Calculations on AlB2P2As in Imm2, No. 44 with PET-OMat-S+D3(BJ) (machine-learned potential) yield a formation energy per atom of -0.17 eV atom⁻¹.
With PET-OMAD-S (machine-learned potential), we obtain for the neutral point defect Al_In (site 2 of 2) in InAl2Sb3 in P1, No. 1 (vs. pure elements, 24 atoms/cell) an E_f of -0.08 eV.
Calculations on the NiFe(100) surface in C2/m, No. 12 (thickness t = 4.1 Å) with LDA (remark: doubtful: it includes the strain energy of another functional's geometry) yield a surface energy σ of 2.60 J/m^2.
Calculations on the point defect As_C (site 4 of 6) in TiSiC2 in P3m1, No. 156 (substitution level 1/18) with optB88-vdW (remark: doubtful) yield a total spin moment ms of the cell of 0.254 μ_B and a maximum site-projected spin moment of 0.050 μ_B.
Calculations on the point defect Al_Zn (site 3 of 4) in MgZn2S3 in R3m, No. 160 (substitution level 1/16) with r²SCAN yield a substitution energy E_sub of 1.27 eV.
With GGA-PBEsol, we obtain for BaCaH4Ge2O8 in I-4, No. 82 a mean atomic volume of 11.4 Å3/atom.
Calculations on the ScGaAlN3(010) surface in Imm2, No. 44 (thickness t = 6.6 Å) with optB88-vdW yield a CBM depth below vacuum of 2.75 eV.
Calculations on the fcc aluminium(110) surface (thickness t = 5.7 Å) with LDA (remark: doubtful) yield a density of states N(E) averaged over approximately EF ± 0.2 eV of 0.440 states/eV per atom.